r2SCAN+SOC gives Hf3Mo in #71 (lattice fixed to that of Ti3Mo) an average DOS within approximately ±0.2 eV of the Fermi level of 0.967 states/eV per atom and an avg. Fermi velocity vF of 4.247 10⁵ m/s.

OFR2 gives BaCu2 in #227 an average DOS within approximately ±0.2 eV of the Fermi level of 0.360 states/eV per atom.

r²SCAN gives Ta4W2Ru3 in P-3m1 an average DOS within approximately ±0.2 eV of the Fermi level of 0.877 states/eV per atom.

HSE predicts that WRh2Ni in #139 has an average DOS within approximately ±0.2 eV of the Fermi level of 0.537 states/eV per atom and an avg. Fermi velocity vF of 4.968 10⁵ m/s.

r²SCAN predicts that MgCuZn2Se4 in #121 (remark: doubtful: the average over energy may be far from the value at the Fermi level itself, and can even change the other way) has an average DOS within approximately ±0.2 eV of the Fermi level of 0.660 states/eV per atom.

PBEsol+SOC gives Nb2In in I4/mmm an average DOS within approximately ±0.2 eV of the Fermi level of 0.903 states/eV per atom and an avg. Fermi velocity vF of 3.220 10⁵ m/s.

TM predicts that Mg2NiAu3 in #166 has an average DOS within approximately ±0.2 eV of the Fermi level of 0.505 states/eV per atom.

r2SCAN+SOC gives MoMn2Al in #225 (remark: doubtful) an average DOS within approximately ±0.2 eV of the Fermi level of 0.423 states/eV per atom, a maximum atom-resolved spin moment of 3.411 μ_B and a largest orbital moment magnitude on any atom of 0.008 μ_B.

HSE predicts that Pt3In in #65 has an average DOS within approximately ±0.2 eV of the Fermi level of 0.349 states/eV per atom and an avg. Fermi velocity vF of 6.107 10⁵ m/s.

r²SCAN predicts that Mo2RhAl in Pmmm has an average DOS within approximately ±0.2 eV of the Fermi level of 0.558 states/eV per atom and an avg. Fermi velocity vF of 4.419 10⁵ m/s.

LDA predicts that Ta2W3N5 in #187 has an average DOS within approximately ±0.2 eV of the Fermi level of 0.386 states/eV per atom.

GGA-PBEsol gives YCu2Si in #194 an average DOS within approximately ±0.2 eV of the Fermi level of 0.514 states/eV per atom, a polycrystalline shear modulus in the Voigt-Reuss-Hill approximation of 57.23 GPa, a VRH-averaged elastic modulus E of 146.1 GPa, an elastic constant C11 of 219.8 GPa, an elastic constant C12 of 93.10 GPa and an elastic constant C13 of 71.88 GPa.

HSEsol gives NiSn in #194 (under uniaxial strain of +0.75% in the [0001] direction) an average DOS within approximately ±0.2 eV of the Fermi level of 0.384 states/eV per atom, an avg. Fermi velocity vF of 9.573 10⁵ m/s, a strain energy of 0.407 meV per atom and a uniaxial normal stress (compression negative) of 1.146 GPa.

r²SCAN predicts that Cr5Pt in #65 (remark: doubtful) has an average DOS within approximately ±0.2 eV of the Fermi level of 0.410 states/eV per atom, a spin polarisation in the vicinity of the Fermi level of 73.06 %, a polycrystalline shear modulus in the Voigt-Reuss-Hill approximation of 87.64 GPa, a VRH-averaged elastic modulus E of 214.3 GPa, a maximum atom-resolved spin moment of 3.099 μ_B and a Poisson's ratio (Voigt–Reuss–Hill average) of 0.223.

optB88-vdW predicts that HfMo in Fd-3m has an average DOS within approximately ±0.2 eV of the Fermi level of 1.246 states/eV per atom and an avg. Fermi velocity vF of 5.026 10⁵ m/s.

LDA predicts that TiSnTaS6 in #156 has an average DOS within approximately ±0.2 eV of the Fermi level of 0.295 states/eV per atom.

r2SCAN+rVV10 gives Co2AgAl3 in P4/mmm an average DOS within approximately ±0.2 eV of the Fermi level of 0.470 states/eV per atom, a Drude ħω_p (rms average over x, y and z) of 4.262 eV, a ħω_p,ab of 3.859 eV, a Drude plasma frequency for light polarized along c of 4.971 eV, a mean ρ0 × λ over crystal directions of 13.49 10⁻¹⁶ Ω m² and a ρλ perpendicular to the c-axis of 14.99 10⁻¹⁶ Ω m².

rMS-RPBEl gives Cu3Te2 in #164 an average DOS within approximately ±0.2 eV of the Fermi level of 0.331 states/eV per atom.

SOGGA predicts that Hf3TaAs in #221 has an average DOS within approximately ±0.2 eV of the Fermi level of 0.682 states/eV per atom.

HSE12s+SOC predicts that VB2 in #166 has an average DOS within approximately ±0.2 eV of the Fermi level of 0.123 states/eV per atom.

WC+SOC predicts that Ru2NiAl3 in P-3m1 has an average DOS within approximately ±0.2 eV of the Fermi level of 0.235 states/eV per atom.

LAK predicts that NbTiMo2 in #216 has an average DOS within approximately ±0.2 eV of the Fermi level of 1.177 states/eV per atom and an avg. Fermi velocity vF of 4.786 10⁵ m/s.

MS0 predicts that MgPd2 in #227 (remark: doubtful) has an average DOS within approximately ±0.2 eV of the Fermi level of 0.537 states/eV per atom.

r2SCAN+rVV10 predicts that YCoAl5 in #123 (uniaxial ε_[100] = +3%, ε⊥ = 0) has an average DOS within approximately ±0.2 eV of the Fermi level of 0.264 states/eV per atom, a strain energy of 9.676 meV per atom and a uniaxial normal stress (compression negative) of 6.013 GPa.

LAK predicts that BaP in #187 (lattice fixed to that of CaP) has an average DOS within approximately ±0.2 eV of the Fermi level of 0.186 states/eV per atom and an avg. Fermi velocity vF of 2.226 10⁵ m/s.

TM predicts that ε-Ag3Sn (under uniaxial strain of +1.5% in the [010] direction) has an average DOS within approximately ±0.2 eV of the Fermi level of 0.247 states/eV per atom.

WC gives NbVC in #129 an average DOS within approximately ±0.2 eV of the Fermi level of 0.432 states/eV per atom.

HSE gives Sc3Sb2Se in #71 (under uniaxial strain of -1.2% in the [100] direction) an average DOS within approximately ±0.2 eV of the Fermi level of 0.289 states/eV per atom, a strain energy of 1.101 meV per atom and a uniaxial normal stress (compression negative) of -1.236 GPa.

optB88-vdW gives CaGaSi in #74 an average DOS within approximately ±0.2 eV of the Fermi level of 0.353 states/eV per atom.

SG4 gives W2TiMoSi4 in #6 an average DOS within approximately ±0.2 eV of the Fermi level of 0.518 states/eV per atom.

HSE predicts that Cu2Sn in #164 (lattice fixed to that of Cu2Al) has an average DOS within approximately ±0.2 eV of the Fermi level of 0.245 states/eV per atom.

r²SCAN gives InGaPSb in #156 (lattice fixed to that of InGaAsSb) an average DOS within approximately ±0.2 eV of the Fermi level of 0.110 states/eV per atom.